Computed values

[HISS] monoclinic HfS₆SnTi (space group Cm): effective mass of electrons = 0.58 m0
[r2SCAN meta-GGA] rhombohedral Ir₃PtRh₃(0001) surface (space group R3̄), slab thickness = 8.8 Å: surface formation energy = 2.2 J m-2
[DFT (PBEsol)] trigonal Fe₉Pd₂Pt(0001) surface (space group P3̄m1), slab thickness = 12.7 Å: mean NN distance = 2.567 Å, film thickness (nucleus to nucleus) = 10.70 Å, shortest interatomic distance d_min = 2.533 Å
[BEEF-vdW] Ag₂CuMg, film with its surfaces parallel to the (110) planes, approximately 11 Å thick, with Li on the outermost Ag sites: E_vac − EF = 3.8 eV